Simulation summary

We ran SCAN+rVV10 on the KGaSe2 (001) surface [C2/c, no. 15] (21.4 Å film) and found that its theoretical band gap is 2.8 eV.